Simulation summary

According to HSEsol, magnesium zinc fluoride (MgZn2F6) (space group P-31m, No. 162) has a calculated bandgap energy of 6.74 eV.
According to vdW-DF2, intermetallic La3Ni4Ga2(010) (space group C2/m, No. 12) (4.2 Å thick film) (remark: doubtful: it includes the strain energy of another functional's geometry) has a surface formation energy of 0.74 J/m^2.
According to r2SCAN, Ge substituting for Pt in beta-PtO2 (space group Pnnm) (1 in 8) has a length of lattice vector a of 4.542 Å, a unit-cell parameter b of 4.475 Å, a c of 3.117 Å, an average distance from the dopant site to its 6 nearest neighbors of 1.916 Å and a per-atom volume change ΔV/V0 of -1.452 %.
At the r2SCAN level, V_{As}^{0} in niccolite (NiAs) (32-atom simulation cell, Ni-rich chemical potentials) shows a formation enthalpy of 0.76 eV.
At the rVV10 level, Br_{Se} in Zr3S5Se (space group P1, No. 1) (substitution level 1/4) (remark: doubtful) shows a substitutional energy of -0.69 eV.
At the PET-OMAD-S (machine-learned potential) level, KLi2SbSe4 (space group I-42m, No. 121) shows an enthalpy of formation of -0.78 eV per atom.
According to optB88-vdW, PdPt11Te6 (space group P1) (far pair) has a density of states N(E) averaged over approximately EF ± 0.4 eV of 0.459 states/eV per atom.
According to HSE06, the (10-10) surface of TaIrCo (space group P63/mmc) (14.6 Å film) (remark: doubtful: it includes the strain energy of another functional's geometry) has a surface formation energy of 2.68 J/m^2.